r2SCAN+rVV10 gives Zr2SiAsSe2 (space group P-4m2) a Zr 4d orbital occupancy per atom of 3.0, a centre of gravity of the occupied Zr 4d states with respect to the Fermi energy of -3.79 eV, a Si 3p orbital occupancy per atom of 2.7, an As 4s orbital occupancy per atom of 1.5, a centre of gravity of the occupied As 4s states with respect to the Fermi energy of -12.24 eV and an As 4p orbital occupancy per atom of 3.5.